r²SCAN gives GaInS4Zn (space group I-4, No. 82) a mass density of 3.94 g/cm³, an E_compound − E_competing phases of 3 meV per atom and a cohesive energy of the solid of 3.50 eV/atom.